{"compound": "Ni2Al3", "space_group": "No. 164", "system": "Zn diffusing by the vacancy mechanism, on Ni's site, paired with a vacancy of Ni", "method": "RPBE on r²SCAN geometries", "remark": "the same calculation in r2SCAN missed its lab check; an upper bound", "diffusion activation energy at constant vacancy concentration [eV]": 2.51}
{"compound": "RuAl", "space_group": "No. 221", "system": "Ge diffusing by the vacancy mechanism, starting from Ge on Ru's site and a vacancy of Ru, whose lowest pair has Ge moved to Al's site", "method": "r2SCAN", "remark": "this method missed its lab check; an upper bound", "diffusion activation energy at constant vacancy concentration [eV]": 1.66}
{"compound": "VN", "space_group": "No. 187", "system": "Zn diffusing by the vacancy mechanism, on N's site, paired with a vacancy of N", "method": "RPBE on r²SCAN geometries", "remark": "the same calculation in r2SCAN missed its lab check; an upper bound; a structure wasn't relaxed in its final electronic state", "diffusion activation energy at constant vacancy concentration [eV]": 2.26}
{"compound": "RhAl", "space_group": "No. 221", "system": "Bi diffusing by the vacancy mechanism, on Rh's site, paired with a vacancy of Rh", "method": "PBEsol on r²SCAN geometries", "remark": "the same calculation in r2SCAN missed its lab check; may not be converged with the cell's size; an upper bound", "diffusion activation energy at constant vacancy concentration [eV]": 2.98}
{"compound": "Ti2N", "space_group": "No. 136", "system": "La diffusing by the vacancy mechanism, on Ti's site, paired with a vacancy of Ti", "method": "PBEsol on r²SCAN geometries", "remark": "the same calculation in r2SCAN missed its lab check", "diffusion activation energy at constant vacancy concentration [eV]": 1.62}
{"compound": "ZrSi2", "space_group": "No. 63", "system": "Ir diffusing by the vacancy mechanism, on Zr's site, paired with a vacancy of Zr, axes c < a < b", "method": "PBEsol on r²SCAN geometries", "remark": "the same calculation in r2SCAN missed its lab check; an upper bound", "diffusion activation energy at constant vacancy concentration [eV]": 3.71}
{"compound": "TiC", "space_group": "Fm-3m", "system": "Hf migration by the vacancy mechanism, on Ti's site, paired with a vacancy of Ti", "method": "optB86b-vdW on r²SCAN geometries", "remark": "the same calculation in r2SCAN missed its lab check; a lower path may be missing", "diffusion activation energy at constant vacancy concentration [eV]": 5.75}
{"compound": "NiAl", "space_group": "No. 221", "system": "Cr diffusing by the vacancy mechanism, on Al's site, paired with a vacancy of Al", "method": "RPBE on r²SCAN geometries", "remark": "the same calculation in r2SCAN missed its lab check", "diffusion activation energy at constant vacancy concentration [eV]": 1.96}
{"compound": "NbC", "space_group": "No. 225", "system": "vanadium diffusing by the vacancy mechanism, on Nb's site, paired with a vacancy of Nb", "method": "PBEsol on r²SCAN geometries", "remark": "the same calculation in r2SCAN missed its lab check; the ideal crystal is unstable in this method", "diffusion activation energy at constant vacancy concentration [eV]": 4.78}
{"compound": "OsAl", "space_group": "No. 221", "system": "Re diffusing by the vacancy mechanism, starting from Re on Os's site and a vacancy of Os, whose lowest pair has Re moved to Al's site", "method": "optB86b-vdW on r²SCAN geometries", "remark": "the same calculation in r2SCAN missed its lab check; an upper bound", "diffusion activation energy at constant vacancy concentration [eV]": 2.71}
{"compound": "IrAl", "space_group": "No. 221", "system": "Si diffusing by the vacancy mechanism, on Al's site, paired with a vacancy of Al", "method": "PBEsol on r²SCAN geometries", "remark": "the same calculation in r2SCAN missed its lab check; an upper bound", "diffusion activation energy at constant vacancy concentration [eV]": 2.19}
{"compound": "Mo3Al", "space_group": "No. 223", "system": "Cr diffusing by the vacancy mechanism, on Mo's site, paired with a vacancy of Mo", "method": "r2SCAN", "remark": "this method missed its lab check; an upper bound", "diffusion activation energy at constant vacancy concentration [eV]": 3.15}
{"compound": "Pd2Si", "space_group": "No. 189", "system": "Re diffusing by the vacancy mechanism, on Pd's site, paired with a vacancy of Pd", "method": "RPBE on r²SCAN geometries", "remark": "the same calculation in r2SCAN missed its lab check", "diffusion activation energy at constant vacancy concentration [eV]": 1.19}
{"compound": "TaN", "space_group": "P-62m", "system": "Co migration by the vacancy mechanism, on Ta's site, paired with a vacancy of Ta", "method": "r2SCAN", "remark": "this method missed its lab check; may not be converged with the cell's size; a lower path may be missing", "diffusion activation energy at constant vacancy concentration [eV]": 3.78}
{"compound": "Ru2Al3", "space_group": "No. 139", "system": "Na diffusing by the vacancy mechanism, on Al's site, paired with a vacancy of Al", "method": "optB86b-vdW on r²SCAN geometries", "remark": "the same calculation in r2SCAN missed its lab check; an upper bound", "diffusion activation energy at constant vacancy concentration [eV]": 0.92}
{"compound": "NiSi2", "space_group": "Fm-3m", "system": "Cu migration by the vacancy mechanism, on Ni's site, paired with a vacancy of Ni", "method": "RPBE on r²SCAN geometries", "remark": "the same calculation in r2SCAN missed its lab check; an upper bound", "diffusion activation energy at constant vacancy concentration [eV]": 2.81}